r2SCAN run on HfV2Fe9 [R-3m] finished: net magnetization = 1.18 T, spin polarization of the density of states at the Fermi level = -31 %
r2SCAN run on La5V3O7S6 [Pmmn] finished: net magnetization = 0.13 T, spin polarization of the density of states at the Fermi level = 100 %
r²SCAN+U run on MnP2O7 [P-1] finished: net magnetization = 0.29 T
r2SCAN run on SrY5 [Amm2] finished: net magnetization = 0.22 T, spin polarization of the density of states at the Fermi level = 25 %
r²SCAN+rVV10 run on anti-Th3P4-type Y4Sb3 finished: net magnetization = 0.16 T, spin polarization of the density of states at the Fermi level = -27 %
r²SCAN+U run on LiBaFeF6 [P312] finished: net magnetization = 0.44 T
r²SCAN+U run on Cs2NaVF6 [C2/m] finished: net magnetization = 0.14 T
r²SCAN+U run on SrAcNiO4 [I4mm] finished: net magnetization = 0.12 T, spin polarization of the density of states at the Fermi level = 100 %
r2SCAN run on Rb3GdSb2O6 [P-3m1] finished: net magnetization = 0.33 T
r²SCAN+rVV10 run on AmCl3·6H2O [P2/c] finished: net magnetization = 0.29 T
r2SCAN run on iron monogermanide [I4/mmm] finished: net magnetization = 0.96 T, spin polarization of the density of states at the Fermi level = -34 %; vs measured: FeGe (B20, P213): saturation moment per atom = 0.5 μB (bulk, field-saturated helimagnet)
r²SCAN+U run on MgSnVF6 [P-31c] finished: net magnetization = 0.28 T
r²SCAN+U+rVV10 run on CsBiCrCl6 [C2] finished: net magnetization = 0.15 T
r²SCAN+rVV10 run on Cs3Pu2Cl8 [P-1] finished: net magnetization = 0.28 T
r2SCAN run on Y2Ga2Al [C2/m] finished: net magnetization = 0.074 T, spin polarization of the density of states at the Fermi level = -19 %
r²SCAN+U+rVV10 run on Co3TeO8 [C2/c] finished: net magnetization = 0.092 T